First-principles data

rev-vdW-DF2 predicts that Al<sub>2</sub>GeO<sub>5</sub> (Cmcm, #63) (remark: doubtful: it includes the strain energy of another functional's geometry) has an enthalpy of formation of -2.7 eV/atom.
HSE06 predicts that Ti6HfNb2In3 (Cmmm) (+2.4% biaxial strain in the (001) plane, other dimensions held) has a calculated band-gap energy of 0.0 eV.
PET-OMat-S (machine-learned potential) predicts that GaSb<sub>6</sub>P<sub>2</sub>As<sub>5</sub> (R3m, #160) has a lowest zone-centre optic mode frequency (negative when imaginary) of 25.13 cm^-1.
optB88-vdW predicts that MgScTi2N (P4/mmm) has a density of states within about 0.2 eV of the Fermi energy of 0.633 states/eV per atom.
QSGW gives SnAl<sub>2</sub>ZnN<sub>4</sub> (Pm, #6) a calculated lowest direct band-gap energy E<sub>dir</sub> of 3.075 eV.
HSE06 predicts that Mn2AlB2 MAB phase (Cmmm) (+3% biaxial strain in the (001) plane) (remark: doubtful: it relaxed to a cell whose proportions differ from the given one's by over 8%) has a lowest zone-centre optic mode frequency (negative when imaginary) of 207.2 cm^-1.
PET-OMat-S (machine-learned potential) predicts that Bi<sub>2</sub>Ti<sub>4</sub>Sb<sub>5</sub>As (Amm2, #38) ((010) biaxial strain, ε = -1.2%) has an E<sub>strained</sub> − E<sub>unstrained</sub> of 3.743 meV atom⁻¹ and an average of the two in-plane principal stresses (tension taken as positive) of -2.375 GPa.
GFN1-xTB (tight binding) gives Al<sub>3</sub>GaAs<sub>4</sub> (P3m1, #156) (fixed InAl<sub>3</sub>As<sub>4</sub> cell) (remark: without LO-TO splitting) a highest optical phonon frequency at Γ of 347 cm^-1.